Computed values

- Be2Si2BiSb3 (C2): PET-OMAD-S (machine-learned potential) volume 24.7 Å3/atom
- ScAgSe2 (R3m), under uniaxial strain of +3% in the [0001] direction: MS-B86bl volume 24.5 Å3/atom